Simulation summary

1. amorphous InGaZnO4, In atom (bonded to 6 O; to 5 O without the defect; 3.59 Å from the defect) at interstitial H (charge -1; as H on metal; nearest metals In at 1.8 Å, Zn at 2.0 Å, Ga at 2.9 Å, Ga at 3.0 Å and Ga at 3.2 Å): LAK on r2SCAN geometries (remark: such values missed their lab check, which had only other elements; a learned potential made the glass; usually not the lowest form at this charge; includes a lasting rearrangement of the glass) ¹¹⁵In NMR quadrupolar coupling parameter C_Q -283 MHz
2. hydroxylated α-cristobalite SiO2(101) (single silanols, 4.9 OH/nm²), C atom (in C3H8ClOSi; bonded to 2 H and 2 C) of the adsorbed product of the step O-Si(nPr)Cl2* + H2O → O-Si(nPr)Cl(OH)* + HCl (earlier: Si(nPr)Cl3 binds at O-H and loses Cl as HCl), adsorption density 0.61 nm⁻²: PBEsol ΔSCF on r2SCAN+rVV10 geometries (remark: not checked against measurements; the product may have lower forms) core-level C 1s binding-energy shift (relative to C bonded to 2 H and 2 C in gaseous Si(nPr)Cl3) -0.76 eV